Calculated properties

[PBEsol] RbTlIn2Cl4 (space group P2/m): calculated direct gap E_g,dir = 1.923 eV
[TASK] Au4AlGa3O8 (space group P1): calculated direct gap E_g,dir = 0.772 eV
[LDA] ScHI2 (space group R3m), +4.5% shear strain between [1-100] and [0001]: calculated direct gap E_g,dir = 2.310 eV
[evGW0@r2SCAN] MgCl2, sheet, -0.5% biaxial strain in its plane (remark: doubtful): calculated direct gap E_g,dir = 10.32 eV
[evGW0@r2SCAN] C6H3Cl2NO2 (space group P2_1/m), at 6 GPa: calculated direct gap E_g,dir = 4.740 eV
[TPSSh] Rb2MgCdF6 (space group Fm-3m): calculated direct gap E_g,dir = 6.494 eV
[PBE0@PBE] Ba3SrNb2O9 (space group P6_3/mmc), biaxially strained by +2% in the (0001) plane: calculated direct gap E_g,dir = 5.898 eV
[HSE06] In4AlPAs4 (space group Cm), +1% biaxial strain in the (001) plane: calculated direct gap E_g,dir = 0.919 eV
[HSE06] Pb2CdSnSe4 (space group R-3m): calculated direct gap E_g,dir = 0.595 eV, hole effective mass m_h* harmonically averaged over directions = 0.247 m0
[HSE12] In4Ge4Te3S (space group Pm): calculated direct gap E_g,dir = 0.657 eV
[HSE06] Au2HgSiS3Se (space group Cm) (remark: doubtful: it relaxed to a cell whose proportions differ from the given one's by over 8%): calculated direct gap E_g,dir = 1.579 eV
[HSE06] Ca4HgPb2 (space group R-3m) (remark: doubtful: the gap is so narrow that the bands may be crossed or inverted): calculated direct gap E_g,dir = 0.432 eV
[GW (G0W0@PBEsol)] C10H16N2O2 (space group P-1), at 1 GPa: calculated direct gap E_g,dir = 5.171 eV
[r2SCAN] SrRhO6Br (space group P312), on the lattice of SrRhO6I (remark: doubtful: two programs disagree under PBEsol): calculated direct gap E_g,dir = 0.843 eV
[HSE06] Ba3Ti2O7 (space group Imm2), -2% biaxial strain in the (010) plane: calculated direct gap E_g,dir = 3.457 eV
[evGW0@r2SCAN] C34H44 (space group P-1), at 1.5 GPa: calculated direct gap E_g,dir = 3.318 eV
[B3PW91] A-type Y2O3 (space group P-3m1): calculated direct gap E_g,dir = 6.411 eV [observed: Y2O3 (cubic, Ia-3): band gap = 5.6 eV]
[DD-RSH-CAM] Sn2PtS6 (space group P-3m1): calculated direct gap E_g,dir = 2.353 eV
[HSE06+D3] C30H20 (space group P-1): calculated direct gap E_g,dir = 2.162 eV
[DSH] C3H6N8 (space group P-1), at 2 GPa: calculated direct gap E_g,dir = 6.834 eV
[TASK] C28H30O2S2 (space group P-1), at 3 GPa: calculated direct gap E_g,dir = 0.858 eV
[LAK] Lu2AlNbO7 (space group Cm), biaxially strained by -0.8% in the (001) plane: calculated direct gap E_g,dir = 4.415 eV
[HSE06+D3] GeIBr2 (space group C2/m), at 3 GPa: calculated direct gap E_g,dir = 3.206 eV, hole effective mass m_h* harmonically averaged over directions = 1.599 m0
[HSE06] Sn2H2Cl4 (space group P2_1/c), biaxially strained by -1% in the (001) plane: calculated direct gap E_g,dir = 4.367 eV